* BaS3O9 (P21): DFT (r2SCAN) gap slope with pressure 59.3 meV/GPa, computed gap slope with log volume -1.59 eV, computed least direct gap slope with log volume -1.64 eV, hydrostatic bulk modulus 26.9 GPa